First-principles data

crystal, symmetry, theory, total EPC strength
Pt5AlP, No. 123, linear response in PBEsol, 0.15